An In atom (bonded to 6 O; to 7 O without the defect; 2.67 Å from the defect) at an O vacancy (charge +2; the missing O was bonded to 4 In; nearest metals In at 2.5 Å, In at 2.6 Å, In at 2.7 Å, In at 2.8 Å and Ga at 2.9 Å) in In-Ga-O in the amorphous phase (In:Ga at. ratio 3:1) was studied in HSE06 on r2SCAN geometries (remark: such values missed their lab check, which had only other elements; a learned potential made the glass), where its quadrupole coupling C_Q of ¹¹⁵In equals 195 MHz.
Within r²SCAN, Si on Hf's site next to Y on Hf's site in monoclinic HfO2 (P21/c) (in its lowest form at each charge) (remark: not checked against measurements) is found to have a lowest principal value of the elastic dipole (positive if it expands the crystal) (charge -1, Fermi level at the valence band top) of 6.9 eV, a middle principal value of the elastic dipole (positive if it expands the crystal) (charge -1, Fermi level at the valence band top) of 10.7 eV and a highest principal value of the elastic dipole (positive if it expands the crystal) (charge -1, Fermi level at the valence band top) of 19.6 eV.
an O vacancy with added H near the interface of SiO2 on the polar faces of GaN (2.5 Å into amorphous SiO2 from interface 1 (Ga face, (0001), of GaN)) was studied in TASK (remark: one site in one model; one charge is only metastable; the passivant doesn't stay bonded at the defect; the same calculation in HSE06 missed its lab check), where its transition level above valence band of GaN (+2/+1) equals -0.03 eV.
One Ne atom in Zr2Al2O7 with an amorphous structure (static, min.-energy site, 1 cell, d(center–nearest atom) = 2.55 Å in pristine glass, min. contact d(Ne···O) = 2.61 Å) was studied in r2SCAN+rVV10 (remark: a learned potential made the glass), where its Bader charge of Ne equals -0.05 e, its largest displacement of an atom of the glass equals 0.07 Å and its strain energy of the glass equals 0.04 eV.
Within r2SCAN+rVV10, a C atom (in C3H9OSi; bonded to 3 H and C) of the adsorbed product of the step O-H* + SiHMe(OEt)2 → O-SiHMe(OEt)* + EtOH on amorphous SiO2 with 4.1 OH per nm² (coverage 0.69 per nm²) (remark: one small patch, and a learned potential made the glass; the surface is metastable, as it has a lower form; the product may have lower forms) is found to have a bond length C-H of 1.09 Å, a bond length C-C of 1.51 Å and a height above the adsorbate-free surface's top heavy atom of -0.3 Å.
Within PBEsol ΔSCF on HSE06 geometries, an added F atom (bonded to 1 Zr at 2.05 Å and 1 Hf at 2.14 Å with an angle of 132°; 0.4 Å into the orthorhombic Hf0.5Zr0.5O2 from the interface) at an O vacancy with added 2 F (charge 0; at the interface) in a stack of o-Hf0.5Zr0.5O2(100) on a-SiO2 (remark: atoms' shifts narrowly missed their lab check; one small model of the interface; the alloy is an ordered stand-in) is found to have a core-level F 1s binding energy (from the valence band maximum of orthorhombic Hf0.5Zr0.5O2, calibrated to one measured line) of 683.13 eV.
F interstitial in amorphous In-Zn-O (In:Zn = 5:1) (site where it relaxes to a fluoride ion in the -1 charge state, d(F–In) = 2.16, 2.24, 2.27 Å, E_F = E_C, μ_F = ½E(F2)) was studied in DD-PBE0 (remark: a learned potential made the glass; not checked against measurements; one site in one model; includes a lasting rearrangement of the glass), where its formation energy (charge -1) equals -3.02 eV.
the GaSe-type Ga2SeTe bilayer (upper layer Se-Ga-Ga-Te, lower layer Te-Ga-Ga-Se, from the bottom) sliding from AbbA BccB to AbbA CaaC stacking (site order: bottom to top, uppercase = anion) was studied in HSE06-D3(BJ) on r2SCAN+rVV10 geometries (remark: not checked against measurements), where its change in the electrostatic potential step (vacuum above minus below) equals 11.6 mV and its switchable 2D polarization (half the magnitude of the change in the vertical dipole per area) equals 0.051 pC/m.
An ordered monolayer of the phosphonic acid C12H27O3P (R-PO(OH)2 → RPO3H* + ½ H2, R = dodecyl) on bare Ru(0001) (3.97 molecules per nm², 1 per cell) was studied in optB88-vdW on rev-vdW-DF2 geometries (remark: not checked against measurements), where its reaction energy per molecule (from the uncoated surface and the gas, negative if favourable) equals -3.45 eV.
Within HSE, a Se–Sb defect pair (Se_{Si}–Sb_{Si}) in Si (minimum-energy configuration at every charge state) is found to have a transition level above valence band (+1/0) of 1.02 eV, a pressure coefficient of the transition level's height above the valence band (+1/0) of -6 meV/GPa and a pressure coefficient of the transition level's depth below the conduction band (+1/0) of -11 meV/GPa.
Within HSE, H interstitial in 1:1:2 (In:Ga:Zn) amorphous In-Ga-Zn oxide (sample mean, E_F at the conduction-band edge, referenced to ½H2) (remark: a learned potential made the glass; the activation energy is too high, to judge by measurements) is found to have a lowest formation energy plus long-range migration barrier (charge +1) of 0.24 eV.
hydrolytic Zr–N bond scission by H2O in aqueous solution (oxidised zirconium nitride surface modelled as a Zr(OH)3-NH2 cluster) (3 extra explicit H2O, pure water, hydrolysis reaction) was studied in r2SCAN-D4/SMD//B3LYP-D4 (remark: this method missed its lab check; includes the metal's uptake of water; the metal may hold too few waters), where its Gibbs energy of the product complex relative to the separated reactants (25 °C) equals -93.7 kJ/mol.
Zn-doped Σ5 (310)[001] symmetric tilt grain boundary in fcc Ir (dopant on Ir site, 1.07 dopant atoms/nm²) was studied in PBEsol + Landauer transport (remark: the same calculation in r2SCAN missed its lab check on pure metals' clean boundaries; may not be converged), where its specific resistance added to the clean boundary's equals -0.002 fΩ m², its specific resistance equals 0.782 fΩ m², its mean electron reflection probability equals 61.7 % and its Landauer conductance per area equals 0.7888 ×10¹⁵ S/m².
Within LDA, vacancy-compensated Er-doped Hf0.5Zr0.5O2 in the antipolar Pbca structure, 6.25% Er on cation sites, 1.56% V_O on O sites (polar-phase (111) in-plane lattice, ε_∥ = 0%, this phase in its lowest-energy epitaxial orientation, single quasirandom Hf15Zr15Er2O63 supercell) (remark: not checked against measurements) is found to have an energy relative to the polar Pca21 film of -12.2 meV per formula unit.
Within r2SCAN on HSE06 geometries, Y on Zr's site next to a vacancy of O in monoclinic ZrO2 (P21/c) (charge 0, spin 1/2, on the O site with 3 Zr at a mean 2.09 Å, about C1 symmetry) is found to have a net spin on all the O atoms of 0.30 electrons, a net spin on all the Y atoms of 0.14 electrons and a net spin on all the Zr atoms of 0.56 electrons.
Within HSE06 on r2SCAN geometries, an O atom (bonded to 2 In and 1 Ga; 2.71 Å from the defect) at an O vacancy holding one H (charge +1; as H on metal; the missing O was bonded to 2 Ga and 1 Zn; nearest metals Ga at 1.8 Å, Ga at 1.9 Å, Zn at 2.2 Å, Ga at 2.9 Å and Zn at 3.4 Å) in amorphous In-Ga-Zn oxide (In:Ga:Zn = 1:3:2) (remark: such values missed their lab check; a learned potential made the glass; the sign means little, as η is near 1) is found to have a quadrupole coupling C_Q of ¹⁷O of 4.03 MHz.
Within PBEsol ΔSCF on HSE06 geometries, a Si atom (bonded to 3 N at 1.67 to 1.74 Å and 1 O at 1.87 Å; 1.9 Å from the defect's centre; 2.1 Å into the amorphous Si2N2O from the interface) at an N vacancy (charge +1; 2.7 Å into the amorphous Si2N2O from the interface) in a stack of Si2N2O layer on the (001) surface of silicon (remark: atoms' shifts narrowly missed their lab check; one small model of the interface; atoms move off their sites; the frozen core made Si's shifts 12% too large in test molecules) is found to have a core-level Si 2p binding-energy shift (relative to the same atom without the defect) of 1.14 eV, an initial-state part of the Si 2p shift (relative to the same atom without the defect) of 1.27 eV and a final-state (screening) part of the Si 2p shift (relative to the same atom without the defect) of -0.13 eV.
An O atom (bonded to 3 Ga and 1 Zn at 1.88 to 2.14 Å) in Ga-Zn-O in the amorphous phase (Ga:Zn at. ratio 1:2) (defect-free, melt-quenched sample 6) was studied in HSE06 on r2SCAN geometries (remark: such values missed their lab check; a learned potential made the glass; the sign means little, as η is near 1), where its quadrupole coupling C_Q of ¹⁷O equals -2.65 MHz.
the surface reaction Al(CH3)2Cl(a) → Al(CH3)Cl(a) + CH3(a) on Al-terminated θ-CuAl2(001) in the presence of preadsorbed I (6.8 atoms nm⁻²) (lateral cell area: 1.46 nm²) was studied in RPBE//rev-vdW-DF2 (remark: the saddle has no imaginary mode on a rigid slab; the surface itself rearranges; the layer rearranges into a higher form than its reference, and a lower one may exist), where its activation barrier from the adsorbed reactant equals 2.30 eV and its energy of the transition state relative to the gas-phase reactant equals 2.38 eV.
Within r²SCAN, vacancy-compensated Ba-doped Hf0.5Zr0.5O2 in the antipolar Pbca structure, 3.12% Ba on cation sites, 1.56% V_O on O sites (polar-phase (111) in-plane lattice, ε_∥ = -1%, this phase in its lowest-energy epitaxial orientation, single quasirandom Zr16Hf15BaO63 supercell) (remark: not checked against measurements) is found to have an energy relative to the polar Pca21 film of -19.7 meV per formula unit.
a single interstitial Ga atom in a-HfO2 (q = +1, midgap Fermi level, mean over the most stable site in each supercell) was studied in PBEsol on r2SCAN geometries (remark: not checked against measurements; a learned potential made the glass; the glass settled further in some cells; this method may prefer other sites), where its solution energy (against bulk Ga) equals 0.66 eV and its solution energy (against a free Ga atom) equals -2.40 eV.
Within r²SCAN, a H–H defect pair (H_{i}–H_{i}) in ZnTe (charge 0, nearly D2d symmetry, atom: one of the defect's two H, with 1 H as neighbours) is found to have a single-atom (Einstein) wavenumber (stiffest axis, with all other atoms held) of 3015 cm-1, a single-atom (Einstein) wavenumber (middle axis, with all other atoms held) of 482 cm-1 and a single-atom (Einstein) wavenumber (softest axis, with all other atoms held) of 343 cm-1.
Interstitial Cr (Cr_{i}) diffusion in α-quartz GeO2 (path: the lowest for long-range travel along one line, charge +3) was studied in r²SCAN (remark: a rival form or path lies close; not checked against measurements), where its migration volume (positive if pressure raises the barrier) equals 2.9 Å³.
A Hf atom (in a molecule with no bond to the surface; bonded to 4 N) of intact adsorbed Hf(NMe2)4 on Si3N4(0001) (β phase, NH2: 6.0 nm⁻², NH: 6.0 nm⁻²) (coverage = 0.67/nm2) was studied in PBEsol ΔSCF on r2SCAN+rVV10 geometries (remark: its lab check passed, but had no case like this; its calibration, in a metal, may not carry over; less sure for a transition metal in a compound), where its core-level Hf 4f7/2 binding energy (from the vacuum level of the adsorbate-free surface, calibrated to one measured line) equals 19.30 eV.